Ga₃As₂Sb (space group P3m1) was studied in GGA-PBE (remark: doubtful), where its elastic constant C13 equals 26.40 GPa, its elastic constant C33 equals 115.8 GPa and its elastic constant C44 equals 31.24 GPa.
Within GFN1-xTB (tight binding), SnSi₃CGe₃ (space group Cm) (biaxially strained by +0.75% in the (010) plane) is found to have an average volume per atom of 20 A^3/atom.
Within optB86b-vdW, Al₂PAs (space group P4̄m2) (biaxially strained by +2.4% in the (001) plane) is found to have a calculated minimum vertical band gap of 1.273 eV.
TlGaSeTe (space group R3m) was studied in PBE+D4, where its average volume per atom equals 30 A^3/atom.
Ge₄SSe₃ (space group Pm) was studied in vdW-DF-cx, where its me* equals 0.21 m_e.
Within LDA, CsS₂O₆ (space group Fd3̄m) is found to have a density of states within about 0.4 eV of the Fermi energy of 0.056 states/eV per atom.
BaPbTi₂O₆ (space group Pmm2) (biaxially strained by +1.5% in the (001) plane) was studied in GGA-PBE (remark: doubtful), where its me* equals 0.70 m_e.
BiAsO₄ (space group I4̄) was studied in GGA-PBEsol, where its D_calc equals 4.066 g/cm3, its mean NN distance equals 1.798 Å, its lattice parameter along the a axis equals 5.855 Å, its unit cell dimension c equals 8.287 Å and its average distance from the Bi site to its 4 nearest neighbors equals 2.217 Å. In the lab, BiAsO4 (phase not stated) shows a density of 7.14 g/cm³.
Within PBEsol+U, KLaTi₂O₆ (space group Fm3̄m) is found to have a calculated minimum vertical band gap of 1.959 eV.
MnCrF4 (space group Cmmm) was studied in GGA-PBEsol, where its D_calc equals 4.050 g/cm3, its mean NN distance equals 2.024 Å, its lattice parameter along the a axis equals 6.644 Å, its unit-cell edge length b equals 6.721 Å, its unit cell dimension c equals 3.359 Å and its average distance from the Cr site to its 6 nearest neighbors equals 2.071 Å.
Within GGA-PBE, TaRuCN (space group P4/mmm) is found to have an average volume per atom of 11 A^3/atom.
In₂GaAlS₆ (space group Cm) was studied in GGA-PBEsol, where its me* equals 0.17 m_e.
Within PET-OMat-S (machine-learned potential), CoIr₂Si₆ (space group I4/mmm) (remark: without LO-TO splitting) is found to have a highest Γ-point phonon frequency of 362 cm-1.
Li2CrNiO4 (space group Imma) was studied in PBE+U, where its formation energy per atom equals -2.0 eV per atom.
Within GFN1-xTB (tight binding), In₆N₅P (space group Cm) is found to have an average volume per atom of 19 A^3/atom.
Within GGA-PBE, MoTaAs₃ (space group C2/m) (uniaxial [100] strain of -1%) is found to have a density of states within about 0.2 eV of the Fermi energy of 0.414 states/eV per atom, an elastic strain energy of 0.773 meV per atom and a uniaxial stress (tension positive) of -1.445 GPa.